DFT results

According to r2SCAN+rVV10, the Zr-Ir compound Zr₂Ir (#140) (remark: with spin-orbit coupling) has a decomposition energy ΔEd (compound minus competing phases) of 32 meV/atom.

According to r2SCANh, Zn₁₆CuTl₁₅Li₁₆S₃₂ (#1) (remark: with spin-orbit coupling) has a decomposition energy ΔEd (compound minus competing phases) of 61 meV/atom.

According to DFT-HSE06, cubic Pb2ScTaO6 (Fm-3m) (remark: with spin-orbit coupling) has a decomposition energy ΔEd (compound minus competing phases) of 64 meV/atom.

At the DFT-HSE06 level, Cu₂CdSnTe₄ (copper cadmium tin telluride) (#121) shows a decomposition energy ΔEd (compound minus competing phases) of -8 meV/atom.

At the DFT-r2SCAN level, MgBeSn₂P₄ (magnesium beryllium tin phosphide) (#82) (remark: with spin-orbit coupling) shows a decomposition energy ΔEd (compound minus competing phases) of 31 meV/atom.

At the r2SCAN+rVV10 level, CdBiSb (cadmium bismuth antimonide) (#1) (remark: with spin-orbit coupling) shows a decomposition energy ΔEd (compound minus competing phases) of 126 meV/atom.

According to r2SCANh, Pb₈Zr₇NbO₂₄ (lead zirconium niobium oxide) (#221) (remark: with spin-orbit coupling) has a decomposition energy ΔEd (compound minus competing phases) of 136 meV/atom.

At the DFT-r2SCAN level, AgCuHgSnSe4 (I-4) shows a decomposition energy ΔEd (compound minus competing phases) of -1 meV/atom and a cohesion energy of 2.89 eV atom⁻¹.

According to r2SCAN+rVV10, GdBiS3 (Pnma) (remark: with spin-orbit coupling) has a decomposition energy ΔEd (compound minus competing phases) of 42 meV/atom.